Task: estimate the LAK on r²SCAN geometries result for an In atom (neighbours O at 2.07, 2.19, 2.22, 2.29 and 2.38 Å; nearest metal Ga at 2.84 Å; 1.95 Å from the defect) with the most spin in its sphere at an O vacancy (charge +1; the missing O was bonded to 1 In, 1 Ga and 1 Zn; nearest metals Ga at 1.6 Å, Zn at 1.8 Å, In at 2.0 Å, Zn at 3.4 Å and In at 3.4 Å) in non-crystalline InGaZnO4 formed by cooling at 3 kelvin per picosecond (remark: not checked against measurements; a learned potential made the glass; the isotropic part lacks core polarization; this form is never the stable one in HSE06).
Answer: isotropic hyperfine interaction with the indium-115 nucleus 2353 MHz, ¹¹⁵In hyperfine coupling tensor principal component (smallest in magnitude) 2289 MHz, A_mid(¹¹⁵In) (hyperfine principal value of intermediate magnitude) 2292 MHz and ¹¹⁵In A-tensor principal value (largest by absolute value) 2479 MHz